Simulation summary

We ran r2SCAN+rVV10 on a Se(Te) center (site 4 of 5) in Sc2Ge2Te5 in R3m, No. 160 (substituted fraction x = 1/20) and found that its unit-cell edge length a is 4.073 Å, its c is 54.17 Å, its average bond length at the dopant site (3 nearest neighbors) is 2.618 Å and its relative change in volume per atom is -0.647 %.